Calculated properties

compound; space group; case; functional; remark; result; experimental value
AlZn3Cu4Ca2; P-4m2; Ga on the Al site, site fraction 1/4; BEEF-vdW; -; average DOS within approximately ±0.4 eV of the Fermi level 0.453 states/eV per atom; -
Ga2Co21B6; Fm-3m; Ir on the Co site (next to 2 B), site fraction 1/21; optB88-vdW; -; "average DOS within approximately ±0.4 eV of the Fermi level 1.232 states/eV per atom; spin polarisation near the Fermi level -25.57 %; max. atomic spin moment m_s 1.215 Bohr magnetons"; -
Sn2Pb4S3Te3; P3m1; Al on the Sn site (next to 3 S and 3 Te), site fraction 1/6; r2SCAN+rVV10; -; substitution energy -0.09 eV; -
L12 SnPt3; Pm-3m; Sc on the Sn site, site fraction 1/8; hybrid DFT (HSE06); -; average DOS within approximately ±0.4 eV of the Fermi level 0.275 states/eV per atom; -
Pt3MnO8; -; neutral O vacancy (next to 3 Pt) in a sheet, simulation box of 36 atoms; DFT-PBEsol; not the ground state; E_vac − E_CBM 6.12 eV; -
Sc2Zn2Si; C2/m; -; WC; -; average DOS within approximately ±0.4 eV of the Fermi level 0.668 states/eV per atom; -
radium oxide; -; (11-20)-oriented film, roughly 12 angstroms thick; HSEsol+SOC; -; VBM depth below vacuum 2.63 eV; -
NbZr5C6; C2/m; N on the C site (site 2 of 2), site fraction 1/18; DFT-PBEsol; -; average DOS within approximately ±0.4 eV of the Fermi level 0.239 states/eV per atom; -
Zn3CdMgTe5; Imm2; (100) surface, 6.6 Å thin film; hybrid DFT (HSE06); -; "mean nearest-neighbour (NN) spacing 2.668 angstrom; vertical distance between the film's topmost and bottommost nuclei 4.988 angstrom; min. internuclear distance 2.615 angstrom"; -
rhombohedral indium monoselenide; -; two-dimensional (2D) nanosheet, 3 monolayers; r2SCAN+rVV10; -; calculated smallest valence-to-conduction band gap at the same k-point 1.229 eV; bulk InSe (rhombohedral, R3m): smallest direct gap 1.35 eV
Al2BP3; Imm2; (100) surface, 3.6 Å thin film; DFT-PBEsol; -; calculated band gap E_g 1.83 eV; -
ZnCo2V2; P4/mbm; -; DFT (r2SCAN); -; volume per atom 12.1 A^3/atom; -
Al6ZrSc2; P6/mmm; (10-10) surface, 13.3 Å thin film; DFT-PBEsol; -; surface formation energy 1.40 J m-2; -
AlAgLa4; P4/mmm; (101) surface, 10.9 Å thin film; DFT (LDA); -; work function 2.79 eV; -
LaPd7; Fm-3m; neutral La interstitial, 32-atom cell; DFT-PBEsol; -; average DOS within approximately ±0.4 eV of the Fermi level 0.649 states/eV per atom; -
VRb2As2; Ibam; Ta on the vanadium site, site fraction 1/6; PBEsol+DMFT; -; "long-time d-shell moment in the paramagnet (maximum over sites) 1.901 Bohr magnetons; largest instantaneous d-shell magnetic moment 2.447 Bohr magnetons"; -
VK2Br6; Fm-3m; -; PBEsol+DMFT; -; "long-time d-shell moment in the paramagnet (maximum over sites) 1.118 Bohr magnetons; largest instantaneous d-shell magnetic moment 1.752 Bohr magnetons"; -
hexagonal vanadium diboride; -; Ta on the vanadium site, site fraction 1/8; DFT-PBEsol; -; average DOS within approximately ±0.4 eV of the Fermi level 0.393 states/eV per atom; -
Cd2AgCe; Fm-3m; -; DFT-PBEsol; -; calculated band gap E_g 0.00 eV; -
Ag5Ti; P4/mmm; -; DFT-PBEsol; -; B_0 123 GPa; -
B20 AlPt; -; Ni on the Pt site, site fraction 1/32; vdW-DF-cx; doubtful; average DOS within approximately ±0.4 eV of the Fermi level 0.204 states/eV per atom; -
Cu3Ni2Pt; P3m1; (11-20) surface, 7.8 Å thin film; DFT (r2SCAN); -; net magnetization 0.27 μ_B/atom; -
Al2BaTe4; P4/nbm; (101) surface, 5.2 Å thin film; DFT (r2SCAN); -; surface formation energy 0.24 J m-2; -
AlInTe3; R3m; two-dimensional (2D) nanosheet, 1-layer slab; rVV10; -; cleavage energy E_cl 0.44 J m-2; -
CuAlSTe; Cc; I substituting for Te, 1 in 10; DFT (r2SCAN); -; "calculated width of the largest electronic gap close to E_F 1.716 eV; calculated HOMO-LUMO energy gap ΔE_HL 0.000 eV"; -
Zn2Ni3Zr; P-3m1; -; WC; -; average DOS within approximately ±0.4 eV of the Fermi level 0.642 states/eV per atom; -
CrPdAs; Pnma; (010) surface, 3.8 Å film; DFT (r2SCAN); -; net magnetization 1.25 μ_B/atom; -
MoNb2Zr3N6; P3m1; -; hybrid DFT (HSE06); -; average DOS within approximately ±0.4 eV of the Fermi level 0.313 states/eV per atom; -
Sr5Bi2O2; P4/mmm; Cl substituting for O, 1 in 8; DFT (r2SCAN); -; "lattice parameter a 5.178 angstrom; unit cell dimension c 10.04 angstrom; mean dopant-site bond length (CN = 5) 2.893 angstrom; relative change in mean atomic volume 3.287 %"; -
CaPbBa2Se3S; P1; -; DFT-PBEsol; -; electron band mass 0.45 m_e; -
CuFe2S3; Pnma; neutral Cu vacancy, 24-atom cell, from the pure elements; DFT-PBEsol; -; defect formation energy 0.75 eV; -
GaIn5P4Sb2; Cm; neutral Sb antisite on the In site (site 3 of 5), 36-atom cell, chemical potentials of the pure elements; DFT-PBEsol; -; defect formation energy 1.65 eV; -